With r2SCAN, we obtain for a phosphorus-on-antimony substitution (P$_{Sb}$) (4-fold site) in Cu$_4$Ba$_2$AsSb$_3$ (C222) (substituted fraction x = 1/9) a substitution energy of -0.12 eV.

With BLYP, we obtain for P substituting for S (site 4 of 4) in weissbergite (TlSbS2) (P-1) (1 in 16) (remark: doubtful: it includes the strain energy of another functional's geometry) a substitution energy of 2.00 eV.

With MS-B86bl, we obtain for a strontium-on-lead substitution (Sr$_{Pb}$) in PbThRb$_2$S$_4$ (P2/m) (substituted fraction x = 1/4) (remark: doubtful: it includes the strain energy of another functional's geometry) a substitution energy of -3.45 eV.

Calculations on a sulfur-on-fluorine substitution (S$_{F}$) in a sheet of AcFBrI (substituted fraction x = 1/9) with HSE06 (remark: doubtful: it includes the strain energy of another functional's geometry) yield a substitution energy of 5.80 eV.

Calculations on a sodium-on-tungsten substitution (Na$_{W}$) in Pt$_2$W (Immm) (substituted fraction x = 1/9) with r2SCAN yield a substitution energy of 1.32 eV.

Calculations on a carbon-on-boron substitution (C$_{B}$) in MoB$_3$ (R-3m) (substituted fraction x = 1/24) with TM (remark: doubtful: it includes the strain energy of another functional's geometry) yield a substitution energy of 1.09 eV.

With r2SCAN+rVV10, we obtain for a rhenium-on-germanium substitution (Re$_{Ge}$) in double perovskite La$_2$MgGeO$_6$ (substituted fraction x = 1/4) a substitution energy of 1.69 eV.

Calculations on Pb replacing Bi in Fr2AgBiI6 (Fm-3m) (sublattice concentration 1/4) with PET-MAD-S 1.6 (machine-learned potential) yield a substitution energy of -0.87 eV.

Calculations on an iridium-on-ruthenium substitution (Ir$_{Ru}$) in Al$_4$Ni$_2$CoRu (P4/mmm) (substituted fraction x = 1/4) with r2SCAN (remark: doubtful: it includes the strain energy of another functional's geometry) yield a substitution energy of -0.39 eV.

With r2SCAN, we obtain for a cadmium-on-indium substitution (Cd$_{In}$) in AlInScY (P4mm) (substituted fraction x = 1/8) a substitution energy of 0.19 eV.

Calculations on a hafnium-on-yttrium substitution (Hf$_{Y}$) in Zn$_4$PdY (F-43m) (substituted fraction x = 1/4) with r2SCAN+SOC (remark: doubtful: the cells may differ in a second way, such as a distortion that only some of them made, so their differences needn't come from the stated change) yield a substitution energy of 1.01 eV.

Calculations on a tin-on-vanadium substitution (Sn$_{V}$) in wakefieldite (VYO$_4$) (substituted fraction x = 1/6) with OFR2 (remark: doubtful: it includes the strain energy of another functional's geometry) yield a substitution energy of 7.03 eV.

With HSE06, we obtain for Zr substituting for Y in YSc7 (Fm-3m) (1 in 4) a substitution energy of -0.32 eV.

Calculations on Se substituting for S in Ag2CuSbS4 (I-42m) (1 in 16) with optPBE-vdW (remark: doubtful: it includes the strain energy of another functional's geometry) yield a substitution energy of 0.27 eV.

With PBEsol, we obtain for Ga substituting for In in RaIn2P2 (P63/mmc) (1 in 12) (remark: doubtful) a substitution energy of 0.05 eV.

Calculations on a lead-on-indium substitution (Pb$_{In}$) (site 6 of 6) in ordered InP$_{0.375}$As$_{0.625}$ (Cm) (substituted fraction x = 1/16) with SCAN+rVV10 (remark: doubtful: it includes the strain energy of another functional's geometry) yield a substitution energy of 1.40 eV.